{"compound": "3C-silicon carbide", "system": "Co_C, defect charge +2, 1 unpaired spin, Co shifted off its lattice site, akin to an interstitial-vacancy complex, no phonon scattering by electrons or holes, 1E20 defects/cc", "method": "PBEsol (partly with r2SCAN force constants) + T-matrix and Boltzmann transport", "remark": "the same calculation in r2SCAN missed its lab check on dopants that give free carriers; the defect's scattering is probably a little low; leaves out scattering by the defect's spin or reorientation; may not be converged in the phonon mesh; from a small supercell, whose images affect the defect strongly; the force constants are rough; sensitive to a small gap between the defect's levels", "κ_lat at room temperature with the defect modeled as a pure force-constant perturbation [W m-1 K-1]": 178}